First-principles data

We ran r²SCAN on the (010) surface of ScHfAu4 (C2/m) (7.0 Å film) and found that its average nearest-neighbour interatomic distance is 2.746 Å, its distance between the top and bottom atomic planes of the slab is 5.243 Å and its min. internuclear distance is 2.724 Å. When the (010) surface of La6AgIn5 (Cmmm) (8.2 Å film) is calculated with r²SCAN, the average nearest-neighbour interatomic distance is 3.358 Å, the distance between the top and bottom atomic planes of the slab is 5.731 Å and the min. internuclear distance is 3.325 Å. We ran GGA-PBEsol on a slab cut parallel to the (100) plane of SrInAlTe₄ (around 12 Å in thickness, indices relative to the ordered structure's axes, outermost Te exchanged for S) and found that its average nearest-neighbour interatomic distance is 2.642 Å, its thickness excluding van der Waals radii is 10.40 Å and its distance from a substituted site to the nearest host atom in the film is 2.263 Å. We ran r²SCAN on the (110) surface of Pd8AuIn2 (C2/m) (7.7 Å film) and found that its average nearest-neighbour interatomic distance is 2.692 Å, its distance between the top and bottom atomic planes of the slab is 7.117 Å and its min. internuclear distance is 2.657 Å. We ran r²SCAN on the (112̄0) surface of Zr₂Pd₃NiAl₂ (P3m1) (slab thickness = 4.2 Å) and found that its average nearest-neighbour interatomic distance is 2.508 Å, its distance between the top and bottom atomic planes of the slab is 2.385 Å and its min. internuclear distance is 2.390 Å. When the (100) surface of ordered Ta₀.₇₅Nb₀.₂₅N (Imm2) (slab thickness = 4.4 Å) is calculated with GGA-PBEsol, the average nearest-neighbour interatomic distance is 2.096 Å, the distance between the top and bottom atomic planes of the slab is 2.795 Å and the min. internuclear distance is 2.040 Å. When a 2D slab of orthorhombic GeS (4L) is calculated with r2SCAN+rVV10, the average nearest-neighbour interatomic distance is 2.419 Å, the thickness excluding van der Waals radii is 18.47 Å and the mean interlayer spacing ⟨d⟩ is 5.282 Å. We ran r²SCAN on the (110) surface of Ta₅W (P4/mmm) (slab thickness = 9.2 Å) and found that its average nearest-neighbour interatomic distance is 2.726 Å, its distance between the top and bottom atomic planes of the slab is 6.761 Å and its min. internuclear distance is 2.684 Å. When the (100) surface of ordered In₀.₈Ga₀.₂As (I4̄) (slab thickness = 14.2 Å) is calculated with r²SCAN, the average nearest-neighbour interatomic distance is 2.592 Å, the distance between the top and bottom atomic planes of the slab is 12.97 Å and the min. internuclear distance is 2.475 Å. We ran HSE06 on the (100) surface of Mg₂AgGaSe₄ (I4̄2m) (slab thickness = 11.9 Å) and found that its average nearest-neighbour interatomic distance is 2.443 Å, its distance between the top and bottom atomic planes of the slab is 12.31 Å and its min. internuclear distance is 2.325 Å. When the (101̄0) surface of Ti₄Ru (R3̄m) (slab thickness = 7.7 Å) is calculated with r²SCAN, the average nearest-neighbour interatomic distance is 2.529 Å, the distance between the top and bottom atomic planes of the slab is 6.639 Å and the min. internuclear distance is 2.335 Å. When a 2D slab of Sb₂CrS₆ (C2/m) (2L) is calculated with r2SCAN+rVV10, the average nearest-neighbour interatomic distance is 2.469 Å, the thickness excluding van der Waals radii is 8.903 Å and the mean interlayer spacing ⟨d⟩ is 5.869 Å. We ran r²SCAN on the (112̄0) surface of YSc₂Pd₄Zn (R3̄m) (slab thickness = 4.6 Å) and found that its average nearest-neighbour interatomic distance is 2.624 Å, its distance between the top and bottom atomic planes of the slab is 2.977 Å and its min. internuclear distance is 2.549 Å. When a slab cut parallel to the (110) plane of CeC₂ (t ≈ 10 Å, outermost Ce atoms replaced with Ca) is calculated with GGA-PBEsol, the average nearest-neighbour interatomic distance is 1.686 Å, the thickness excluding van der Waals radii is 8.075 Å and the distance from a substituted site to the nearest host atom in the film is 2.496 Å. When the (100) surface of BaVNiP2 (I-4m2) (7.7 Å film) is calculated with GGA-PBEsol, the average nearest-neighbour interatomic distance is 2.437 Å, the distance between the top and bottom atomic planes of the slab is 6.316 Å and the min. internuclear distance is 2.180 Å. When a 2D slab of ordered In₀.₈₇₅Ga₀.₁₂₅Se (R3m) (2L) is calculated with HSE06+D3, the average nearest-neighbour interatomic distance is 2.594 Å, the thickness excluding van der Waals radii is 13.90 Å and the mean interlayer spacing ⟨d⟩ is 8.493 Å. When the (110) surface of TiMnRhGe (F-43m) (12.6 Å film) is calculated with GGA-PBEsol, the average nearest-neighbour interatomic distance is 2.518 Å, the distance between the top and bottom atomic planes of the slab is 10.73 Å and the min. internuclear distance is 2.471 Å. We ran HSE06 on the (100) surface of Ag₂Al₂SSe₃ (C2) (slab thickness = 16.3 Å) and found that its average nearest-neighbour interatomic distance is 2.368 Å, its distance between the top and bottom atomic planes of the slab is 16.72 Å and its min. internuclear distance is 2.238 Å. We ran r²SCAN on the (101̄0) surface of hexagonal ZrO (slab thickness = 16.7 Å) and found that its average nearest-neighbour interatomic distance is 2.183 Å, its distance between the top and bottom atomic planes of the slab is 14.96 Å and its min. internuclear distance is 2.143 Å. When the (001) surface of CaCu₂In (Pmma) (slab thickness = 21.5 Å) is calculated with r²SCAN, the average nearest-neighbour interatomic distance is 2.653 Å, the distance between the top and bottom atomic planes of the slab is 19.25 Å and the min. internuclear distance is 2.501 Å. We ran r²SCAN on the (101̄0) surface of CoAuSn₄ (R3̄m) (slab thickness = 7.7 Å) and found that its average nearest-neighbour interatomic distance is 2.622 Å, its distance between the top and bottom atomic planes of the slab is 6.886 Å and its min. internuclear distance is 2.481 Å. We ran r²SCAN on the (100) surface of NbIr (Pmma) (slab thickness = 20.5 Å) and found that its average nearest-neighbour interatomic distance is 2.714 Å, its distance between the top and bottom atomic planes of the slab is 18.50 Å and its min. internuclear distance is 2.658 Å. When the (010) surface of double perovskite Ca₂NiWO₆ (slab thickness = 8.3 Å) is calculated with HSE06, the average nearest-neighbour interatomic distance is 1.943 Å, the distance between the top and bottom atomic planes of the slab is 7.600 Å and the min. internuclear distance is 1.791 Å. We ran GGA-PBEsol on a (010) film of Ba5ZnIn2 (about 7 Å thick (on the ordered crystal's own axes), with Ca for the outermost Ba) and found that its average nearest-neighbour interatomic distance is 3.330 Å, its thickness excluding van der Waals radii is 5.519 Å and its distance from a substituted site to the nearest host atom in the film is 3.109 Å. When the (001) surface of Ta₂Rh₂In (I4/mmm) (slab thickness = 8.4 Å) is calculated with r²SCAN, the average nearest-neighbour interatomic distance is 2.660 Å, the distance between the top and bottom atomic planes of the slab is 6.550 Å and the min. internuclear distance is 2.589 Å. When a 2D slab of TiCl₂ (R3m) (2L) is calculated with r2SCAN+D3(BJ), the average nearest-neighbour interatomic distance is 2.452 Å, the thickness excluding van der Waals radii is 9.413 Å and the mean interlayer spacing ⟨d⟩ is 6.253 Å. When the (112̄0) surface of Sc₂SbSe (P6̄m2) (slab thickness = 5.9 Å) is calculated with r²SCAN, the average nearest-neighbour interatomic distance is 2.730 Å, the distance between the top and bottom atomic planes of the slab is 4.431 Å and the min. internuclear distance is 2.678 Å. When the (100) surface of Ti2Nb3N5 (C2/m) (10.2 Å film) is calculated with r²SCAN, the average nearest-neighbour interatomic distance is 2.062 Å, the distance between the top and bottom atomic planes of the slab is 9.515 Å and the min. internuclear distance is 1.992 Å. When the (001) surface of TiAs (P2₁3) (slab thickness = 7.5 Å) is calculated with r²SCAN, the average nearest-neighbour interatomic distance is 2.468 Å, the distance between the top and bottom atomic planes of the slab is 5.618 Å and the min. internuclear distance is 2.395 Å. We ran GGA-PBEsol on the (101) surface of MnAl (P4/mmm) (slab thickness = 6.4 Å) and found that its average nearest-neighbour interatomic distance is 2.560 Å, its distance between the top and bottom atomic planes of the slab is 4.487 Å and its min. internuclear distance is 2.539 Å. We ran GGA-PBEsol on the (11-20) surface of SrPtAl2 (R-3m) (6.5 Å film) and found that its average nearest-neighbour interatomic distance is 2.671 Å, its distance between the top and bottom atomic planes of the slab is 4.653 Å and its min. internuclear distance is 2.426 Å. We ran GGA-PBEsol on a (001) film of VPt3 (about 9 Å thick ({0001} on the underlying hexagonal axes), with Ni for the outermost Pt) and found that its average nearest-neighbour interatomic distance is 2.454 Å, its thickness excluding van der Waals radii is 6.232 Å and its distance from a substituted site to the nearest host atom in the film is 2.407 Å.